When the etch step (*O)2SiF2 + H2O(g) → (*O)SiF2(OH) + *OH (H2O breaking the Si-O back bond) on α-quartz SiO$_2$(0001) with 9.7 OH per nm², all in geminal Si(OH)2 pairs (lateral cell area of 1.44 nm²) is calculated with ωB97M-V//r2SCAN+rVV10 (remark: not checked against measurements), the initial-state adsorption energy E$_{ads}$ (negative values indicate binding) is -0.68 eV and the energy of reaction, separated reactants to product is -0.31 eV.
We ran LAK + Boltzmann transport with a constant relaxation time on LaTe$_2$ in Pma2 (r2SCAN-relaxed structure, b < a < c) (remark: the same calculation in r2SCAN missed its lab check on Hall coefficients for a constant mean free path; without dispersion, so weakly bound layers or chains may lie too far apart; its Fermi surface is small, so slight doping could change this greatly; so anisotropic that a polycrystal's value can lie far from the mean) and found that its weak-field ordinary Hall coefficient at 295 K with the magnetic field along the a axis is -882 ×10⁻¹⁰ m³/C, its ordinary R$_H$ at 295 K (H ∥ b, low-field limit, negative if electron-like) is -436 ×10⁻¹⁰ m³/C, its R$_H$ (ordinary, B → 0, B ∥ c, T = 295 K, negative if electron-like) is 130 ×10⁻¹⁰ m³/C and its ordinary ⟨R$_H$⟩ (295 K, B → 0, orientation average) is -396 ×10⁻¹⁰ m³/C.
We ran transition-state theory on r2SCAN+rVV10 on the reaction BCl3(g) + H* → BCl2* + HCl(g) (exchange with a surface group; the two bonds swap partners) at a surface Ge atom next to Ge on H-covered Si(001)-2×1 (2.36 nm² cell) (remark: not checked against measurements) and found that its log10(rate/s⁻¹) per free site from the gas at 1 Torr, 400 °C is -6.3, its log10(rate/s⁻¹) per free site from the gas at 1 Torr, 600 °C is -4.3, its log10(rate/s⁻¹) per free site from the gas at 1 Torr, 800 °C is -2.9, its log10(rate/s⁻¹) per free site from the gas at 1 Torr, 1000 °C is -2.0, its log10(k/s⁻¹) from the adsorbed state at 400 °C is 2.5 and its log10(k/s⁻¹) from the adsorbed state at 600 °C is 4.8.
We ran transition-state theory with Eckart tunneling on ωB97M-V//ωB97X-D3(BJ) on the gas-phase addition MoO2(acac)2 + HCl → MoO(acac)2(OH)Cl (acac: acetylacetonate) (remark: not checked against measurements; part of the path wasn't followed, so the barrier may be higher; may be far slower at low pressure) and found that its log10 of the ratio of reaction rate to collision rate at 100 °C in the high-pressure limit is -15.5, its log10 of the ratio of reaction rate to collision rate at 200 °C in the high-pressure limit is -13.3, its log10 of the ratio of reaction rate to collision rate at 300 °C in the high-pressure limit is -11.8 and its log10 of the ratio of reaction rate to collision rate at 400 °C in the high-pressure limit is -10.8.
When RuH2(PF3)4 adsorbed on Ru(0001) is calculated with r2SCAN+rVV10//rev-vdW-DF2 (remark: the same calculation in rev-vdW-DF2 missed its lab check on binding energies; an adsorbed state has a lower form, perhaps behind a barrier; some starts fell apart, so it may be short-lived), the harmonic Gibbs free energy of adsorption at 10 Pa and 200 °C is 0.35 eV, the harmonic Gibbs free energy of adsorption at 10 Pa and 300 °C is 0.63 eV and the harmonic Gibbs free energy of adsorption at 10 Pa and 400 °C is 0.92 eV.
When an O atom (bonded to 1 In, 1 Ga and 1 Zn; 3.21 Å from the defect) at an O vacancy holding one H (charge +1; as H on metal; the missing O was bonded to 2 Ga and 1 Zn; nearest metals Ga at 1.8 Å, Zn at 2.0 Å, Ga at 2.8 Å, Zn at 3.2 Å and In at 3.3 Å) in amorphous InGaZnO4 is calculated with LAK on r2SCAN geometries (remark: such values missed their lab check; a learned potential made the glass), the C_Q (e²qQ/h) of ¹⁷O is 3.53 MHz.
When the reaction Mg(C5H5)2(g) + NH2* → NH(MgC5H5)* + C5H6(g) (exchange with a surface group; the two bonds swap partners) at a surface Ga atom on otherwise H-covered GaN(0001) (H on three top atoms in four, a neighbouring Ga bears H, 1.05 nm² cell) is calculated with transition-state theory on HSE06-D3(BJ)//r2SCAN+rVV10 (remark: not checked against measurements; the surface rearranged as it relaxed), the base-10 logarithm of the rate constant (s⁻¹) at 700 °C, with an intermediate as the initial state is 3.6, the base-10 logarithm of the rate constant (s⁻¹) at 900 °C, with an intermediate as the initial state is 5.3 and the base-10 logarithm of the rate constant (s⁻¹) at 1100 °C, with an intermediate as the initial state is 6.6.
When CoCp2 adsorbed on hydroxylated anatase TiO2(001), with 4.7 terminal OH per nm² (coverage 0.78 per nm², intact) is calculated with r2SCAN+rVV10 (remark: the gap nearly closes, so it's sensitive to the cell and method; the real surface's reconstruction is left out), the net atoms-in-molecules (Bader) charge on the adsorbate is 0.74 e, the ΔE$_{vac}$ on adsorption is -2.27 eV and the unsigned net spin moment of the adsorbate by Hirshfeld population analysis is 0.22 μB.
We ran r²SCAN on O_i defect in amorphous In-Ga-Zn oxide, cation ratio In:Ga:Zn = 1:1:2 (at a site where it rests at charge 0 as a peroxide ion, with O bonded to Ga at 1.90 Å, In at 2.47 Å, and O bonded to Ga at 1.89 Å, Zn at 2.03 Å) (remark: a learned potential made the glass; not checked against measurements, and a related check on crystals missed; the RPA puts such levels lower in energy; one site in one model; includes a lasting rearrangement of the glass) and found that its (0/2-) CTL below the CBM is 0.59 eV.
When MoHfGe in Pnma (r2SCAN-relaxed structure, b < a < c) is calculated with HSE06, the ⟨v$_F$⟩ is 5.18 ×10⁵ m/s.
When an In atom (with a share of the trapped electrons; neighbours O at 2.16, 2.23, 2.27, 2.31 and 2.44 Å; nearest metal Zn at 2.71 Å; 1.89 Å from the defect) at an O vacancy (charge 0; the missing O was bonded to 2 In and 1 Zn; nearest metals Zn at 1.7 Å, In at 1.9 Å, In at 2.1 Å, In at 3.3 Å and Zn at 3.5 Å) in In-Ga-Zn oxide (amorphous, 2:1:3 metal atomic ratio) is calculated with r2SCAN ΔSCF (remark: not checked against measurements; a learned potential made the glass; it may ionize in a larger cell), the E$_B$(In 3d) − ⟨E$_B$(In 3d, defect-free film)⟩ is -0.39 eV.
We ran r2SCAN+rVV10 on Mg/Ta co-substituted wurtzite GaN with cation-site fractions of 33.3% Mg and 16.7% Ta (no applied stress, one quasirandom Ga$_{24}$Mg$_{16}$Ta$_8$N$_{48}$ supercell, single-domain homogeneous reversal by way of the h-BN-type structure) (remark: not checked against measurements) and found that its energy barrier to polarisation reversal, ΔE$_b$ is 111.1 meV per formula unit, its energy offset of the reversed-polarization state from the starting state, without dopant migration is -7.6 meV per formula unit and its P$_s$ = ΔP/2 along the c axis is 117.9 μC cm⁻².
When the reaction MoCp(CO)2(NO)(g) + 3/4 chd(g) → Mo(s) + 3/4 C6H6(g) + CpH(g) + 3/2 CO2(g) + 1/2 HCN(g) + 1/4 N2(g) (chd: 1,3-cyclohexadiene) is calculated with optB88-vdW//rev-vdW-DF2 (remark: this method missed its lab check, putting depositions too far uphill), the ΔE$_{el}$ for the reaction is -0.87 eV, the reaction Gibbs energy at 200 °C with all gaseous species at partial pressures of 1 bar is -2.36 eV, the reaction Gibbs energy at 300 °C with all gaseous species at partial pressures of 1 bar is -2.65 eV and the reaction Gibbs energy at 400 °C with all gaseous species at partial pressures of 1 bar is -2.93 eV.
When CH3C(CH3)O adsorbed on Co(0001) is calculated with rev-vdW-DF2, the adsorption zero-point energy difference, adsorbed minus free state is 0.02 eV, the net QTAIM charge on the adsorbate is -0.53 e, the work function change upon adsorption at one adsorbate per 0.85 nm² is -0.87 eV and the highest harmonic vibrational frequency of the adsorbate is 3018 cm⁻¹.
We ran HSE06 on a Zr-for-Al substitution (Zr$_\text{Al}$) in AlN (total magnetic moment 0 μB for q = +1 and 1 μB for q = 0) (remark: the carrier changes its orbital on the way; from an extrapolated curve; such barriers missed their lab check, and real ones can be far lower) and found that its classical thermal barrier for electron capture from the 1D configuration-coordinate model, starting charge state +1 is 0.02 eV.
When a Si dangling bond with three Si back-bonds in the near-interface region of Si(001) covered by HfO$_2$ (0.7 Å into the Si from interface 2, the lower (001) face of Si against HfO2, total charge 0, reaction: Si• + H2O → Si-OH + H) is calculated with HISS (remark: one path at one site in one model; the released atom ends up bonded, not free; an end point may not be fully relaxed; more than one step, with one saddle converged; not checked against measurements), the TS energy referenced to the separated reactants, neutral dangling bond and gas-phase H$_2$O is -0.29 eV.